{"compound": "reaction Ni(Cp)* → Ni(cyclo[CCHCHCHCH])* + H* on Al/Ni-terminated NiAl(110) precovered with 3.2 I per nm²", "system": "supercell area of 0.94 nm²", "method": "RPBE//rev-vdW-DF2", "remark": "the barrier may be too high, as the path starts above the reactants' lowest state; it binds differently on the clean surface", "difference in gas-referenced transition-state energy between the covered and clean surfaces (covered − clean) [eV]": 0.21}
{"compound": "tetragonal WSi2", "space_group": "I4/mmm", "system": "C11b phase, constant hydrostatic P = 8 GPa", "method": "PBEsol", "cell parameter a [Å]": 3.167, "lattice constant c [Å]": 7.745, "measured": "WSi2 (MoSi2 type, I4/mmm) at ambient pressure: a = 3.212, c = 7.835 Å"}
{"compound": "2H-MoTe2", "space_group": "P63/mmc", "system": "point defect Y_Mo", "method": "DD-RSH-CAM", "remark": "this charge state isn't settled", "shortest Y–Te separation, defect charge 0 [Å]": 2.92, "Δr(Y) from the lattice site, q = 0 [Å]": 0.01, "shortest Y–Te separation, defect charge -1 [Å]": 2.91, "Δr(Y) from the lattice site, q = -1 [Å]": 0.05, "shortest Y–Te separation, defect charge -2 [Å]": 2.91, "Δr(Y) from the lattice site, q = -2 [Å]": 0.05}
{"compound": "antipolar Pbca phase of ZrO2 with 6.25% of the cations replaced by Gd, another 6.25% by Ga and 3.12% of the O atoms removed for charge compensation", "system": "σ = 0, single SQS configuration, Zr28Gd2Ga2O62", "method": "r2SCAN+rVV10", "cell volume normalised by the number of cation sites [Å^3]": 33.80}